First-principles data

According to PET-MAD-S 1.6 (machine-learned potential), intermetallic NbMoCu3Al3 in Pm, No. 6 (shear strain of +1.5% between the [100] and [010] directions) has an E_strained − E_unstrained of 1.117 meV per atom and a shearing stress (τ) of 1.742 GPa. According to MEAM (force field), MnFeCo3Ni3 in P-4m2 (+2% biaxial strain in the (001) plane) has a volume per atom of 11.4 Å3/atom. According to DFT-PBEsol, Cd2MnSeTe2 in Imm2, No. 44 ((001) plane strained biaxially by -1%) has a magnetic moment per atom of 0.83 Bohr magnetons per atom. At the PET-OMat-S+D3(BJ) (machine-learned potential) level, GeN8Si2Sn3 in Pm, No. 6 ((010) plane strained biaxially by +1.5%) shows a volume per atom of 14.0 Å3/atom.